A two-dimensional crystal of HfSeTe was studied in HSE06, where its ionization potential equals 4.80 eV.